{"compound": "Bi3Mg2Br4", "space_group": "P3", "method": "r2SCAN+rVV10", "cell volume per atom [Å³/atom]": 31.7}